{"formula": "InGaZnO₄ quenched into the amorphous state at 270 K ps⁻¹", "case": "In atom (bonded to 6 O; to 5 O without the defect; 3.02 Å from the defect) at interstitial H (charge -1; as a hydroxyl; nearest metals Zn at 2.5 Å, In at 2.7 Å, Ga at 2.9 Å, In at 3.0 Å and In at 3.0 Å)", "xc": "r²SCAN", "remark": "such values missed their lab check, which had only other elements; a learned potential made the glass; it may ionize in a larger cell; metals trap two of the electrons, and in HSE06 such forms are almost never as stable as charge +1; the sign means little, as η is near 1", "C_Q(¹¹⁵In) [MHz]": 243, "quadrupolar asymmetry": 0.94}